DFT results

SnSi₃O₈ [No. 5] / rigid-ion Morse (force field) / GH: 21.65 GPa / polycrystalline Young's modulus (Hill): 37.68 GPa